{"formula": "Ba5Zn2(BO3)4F2", "sg": "C2/c, No. 15", "xc": "HSE", "calculated least direct gap [eV]": 5.55, "calculated band gap with spin-orbit coupling [eV]": 5.49}
{"formula": "MgCu5", "sg": "Cmmm", "xc": "r²SCAN", "states at the Fermi level per eV per atom of its element (Cu 3d)": 0.090}
{"formula": "KTlFeBr5", "sg": "C2/c, No. 15", "xc": "r2SCAN+U+rVV10", "electrons per atom (filled shells, K 3p)": 6.0, "band centre from the valence band top (filled shells, K 3p) [eV]": -12.33, "electrons per atom (filled shells, Tl 6s)": 2.0, "band centre from the valence band top (filled shells, Tl 6s) [eV]": -3.44, "electrons per atom (filled shells, Tl 6p)": 0.8, "electrons per atom (filled shells, Fe 3d)": 5.9}
{"formula": "tetragonal Pt3Al", "sg": "P4/mbm, No. 127", "xc": "r²SCAN", "states at the Fermi level [per eV per atom]": 0.51}
{"formula": "Cs4KZn3F12", "sg": "Im-3m, No. 229", "xc": "r²SCAN", "magnetisation [T]": 0.035, "spin polarisation at Fermi level [%]": -100}
{"formula": "Fe5V14O32", "sg": "P1", "xc": "r2SCAN+U", "mean Bader basin volume (Fe) [Å³]": 9.3, "mean Bader basin volume (V) [Å³]": 7.4, "mean Bader basin volume (O) [Å³]": 12.5}
{"formula": "CrMnCuAu", "sg": "I-4m2, No. 119", "xc": "r²SCAN", "mean Bader basin volume (Cr) [Å³]": 11.9, "mean Bader basin volume (Mn) [Å³]": 12.1, "mean Bader basin volume (Cu) [Å³]": 13.3, "mean Bader basin volume (Au) [Å³]": 20.9}
{"formula": "Sr3CoN3", "sg": "P6_3/m, No. 176", "xc": "r²SCAN", "Curie Weiss temperature [K]": -178}
{"formula": "Ti3Pd4Zn2", "sg": "C2/m, No. 12", "xc": "r²SCAN", "mean Bader basin volume (Ti) [Å³]": 10.7, "mean Bader basin volume (Pd) [Å³]": 18.7, "mean Bader basin volume (Zn) [Å³]": 13.4}
{"formula": "C12H21NO3S", "sg": "P2_1, No. 4", "xc": "r2SCAN+rVV10", "electrons per atom (filled shells, N 2p)": 3.8, "band centre from the valence band top (filled shells, N 2p) [eV]": -4.42, "electrons per atom (filled shells, S 3p)": 2.7, "band centre from the valence band top (filled shells, S 3p) [eV]": -4.52}
{"formula": "Na2MnCl5", "sg": "Cmcm, No. 63", "xc": "HSE", "calculated band gap [eV]": 2.4}
{"formula": "Ta6NiRh5", "sg": "Immm, No. 71", "xc": "r²SCAN", "states at Fermi level with spin-orbit coupling [per eV per atom]": 0.72, "cohesive energy with spin-orbit coupling [eV/atom]": 6.77}
{"formula": "CrPt2", "sg": "I4/mmm, No. 139", "xc": "r²SCAN", "elastic constant (C11) [GPa]": 408, "elastic constant (C12) [GPa]": 102, "elastic constant (C13) [GPa]": 160, "elastic constant (C33) [GPa]": 340, "elastic constant (C44) [GPa]": 118, "elastic constant (C66) [GPa]": 78.0}
{"formula": "vacancy-ordered double perovskite Cs2SnCl6", "sg": "Fm-3m", "xc": "r2SCAN+rVV10", "elastic constant (C11) [GPa]": 23.4, "elastic constant (C12) [GPa]": 11.5, "elastic constant (C44) [GPa]": 10.9}
{"formula": "Cr3N2", "sg": "C2/m, No. 12", "xc": "r²SCAN", "log moment slope with log volume": 2.57, "hydrostatic bulk modulus [GPa]": 140}
{"formula": "SrMgCu2Ge2", "sg": "P-3m1, No. 164", "xc": "r²SCAN", "interband ε2 (3 eV)": 15, "interband ε2 (5 eV)": 8.3}
{"formula": "Pd3AuBi6Sb2", "sg": "R-3, No. 148", "xc": "r2SCAN+rVV10", "shear modulus [GPa]": 22.9, "Young's modulus [GPa]": 63.1, "Poisson ratio": 0.38, "density [g/cm³]": 11, "hydrostatic bulk modulus [GPa]": 84.8, "universal anisotropy index": 0.66}
{"formula": "MgIrCuZn", "sg": "Pmmm, No. 47", "xc": "r²SCAN", "wavelength (dip in reflectance) [nm]": 490, "reflectance (dip in reflectance) [%]": 48}
{"formula": "Er7FeI12", "sg": "R-3, No. 148", "xc": "r2SCAN+rVV10", "elastic constant (C15) [GPa]": -0.3}
{"formula": "Cr3GeC", "sg": "Cmcm, No. 63", "xc": "r²SCAN", "bulk modulus [GPa]": 140}
{"formula": "NaPb2LaSe4", "sg": "P2/m, No. 10", "xc": "r2SCAN+rVV10", "mean electron mass [electron masses]": 0.50}
{"formula": "Eu2Mn5Al12", "sg": "R-3m, No. 166", "xc": "r²SCAN", "volume [Å³ per atom]": 17}
{"formula": "Tb3Cu4Si4", "sg": "Immm, No. 71", "xc": "r²SCAN", "states at the Fermi level per eV per atom of its element (Tb 5d)": 0.32, "states at the Fermi level per eV per atom of its element (Cu 3d)": 0.085, "states at the Fermi level per eV per atom of its element (Si 3p)": 0.17}
{"formula": "C10H7N3", "sg": "P-1", "xc": "r2SCAN+rVV10", "distance to the next valence band [eV]": 0.04}
{"formula": "Y2HfSi2", "sg": "P4/mbm, No. 127", "xc": "r²SCAN", "field gradient Vzz (Si) [×10²¹ V/m²]": 2.72, "field gradient's asymmetry (Si)": 0.16}
{"formula": "Nb2Fe3Ge", "sg": "P6_3/mmc, No. 194", "xc": "r²SCAN", "log moment slope with log volume": 1.65, "hydrostatic bulk modulus [GPa]": 170}
{"formula": "AuGeSb2", "sg": "I-42d, No. 122", "xc": "r2SCAN+rVV10", "interband ε2 (0.5 eV)": 31, "interband ε2 (0.75 eV)": 11, "interband ε2 (1 eV)": 16, "interband ε2 (1.25 eV)": 17, "interband ε2 (1.5 eV)": 19, "interband ε2 (2 eV)": 12}
{"formula": "CaPt2AuO6", "sg": "Cmmm, No. 65", "xc": "r²SCAN", "interband ε2 (3 eV)": 5.4, "interband ε2 (5 eV)": 7.2}
{"formula": "Rb2LiAmCl6", "sg": "Fm-3m, No. 225", "xc": "r2SCAN+rVV10", "largest spin moment within a sphere [μB]": 5.70}
{"formula": "Ti3V3C", "sg": "Fd-3m, No. 227", "xc": "r²SCAN", "energy of formation [eV per atom]": -0.2}
{"formula": "C2H7BF4N4O", "sg": "P2_1/c, No. 14", "xc": "r2SCAN+rVV10", "mean Bader basin volume (C) [Å³]": 3.9, "mean Bader basin volume (H) [Å³]": 2.7, "mean Bader basin volume (B) [Å³]": 1.0, "mean Bader basin volume (O) [Å³]": 16.1, "mean Bader basin volume (N) [Å³]": 14.9, "mean Bader basin volume (F) [Å³]": 15.3}
{"formula": "NiSnF6·6H2O", "sg": "R-3, No. 148", "xc": "r2SCAN+U+rVV10", "sizes of spin moments (with spin-orbit coupling, Ni) [μB]": 1.75, "net spin moment (with spin-orbit coupling) [μB per formula unit]": 2.00}